r2SCAN+D4 run on BaAl₂S₄ in I422, (100) facet, thickness t = 3.8 Å finished: IP = 6.09 eV
DFT (r2SCAN) run on NaNpCO₅ in Pmn2₁, (100) facet, thickness t = 4.9 Å finished: IP = 4.22 eV
DFT (PBEsol) run on Ca₂MgO₃ in P3̄m1, (112̄0) facet, thickness t = 6.5 Å finished: IP = 3.98 eV
DFT-LDA run on Zr₂TiO₆ in P4₂/mnm, (100) facet, thickness t = 7.1 Å finished: IP = 7.83 eV
DFT (PBEsol) run on CdHg₄S₂Se₃ in Imm2, (010) facet, thickness t = 8.5 Å finished: IP = 5.44 eV
DFT (PBEsol) run on MgBeSe2 in Cm, (010) surface, 9.6 Å film finished: IP = 5.96 eV
TASK run on GaAl₄P₄As in Imm2, (100) facet, thickness t = 5.8 Å finished: IP = 5.70 eV
optPBE-vdW run on ordered In₀.₇₅Al₀.₂₅As in P3m1, (112̄0) facet, thickness t = 4.2 Å finished: IP = 5.58 eV